GGA-PBEsol predicts that Sc5Ag4In in #123 has an average volume per atom of 19.8 Å^3/atom.